Computed values

Experimentally, PbI2 (CdI2 type, P-3m1) has a shear modulus of 6.59 GPa (298 K, Hill average of single-crystal elastic constants, Brillouin scattering) and a Poisson's ratio of 0.313 (298 K, Hill average of single-crystal elastic constants, Brillouin scattering). With rVV10, we obtain for lead iodide (space group Cmc2₁, #36) a G_Hill of 7.05 GPa, an E_VRH of 18.51 GPa and a Hill-averaged Poisson ratio of 0.313.
Calculations on LiFeHf₂O₆ (space group R3, #146) with PBEsol yield a G_Hill of 59.91 GPa, an E_VRH of 157.1 GPa, a single-crystal elastic constant C11 of 257.3 GPa, a single-crystal elastic constant C12 of 120.5 GPa, a single-crystal elastic constant C13 of 74.30 GPa and a single-crystal elastic constant C33 of 211.7 GPa.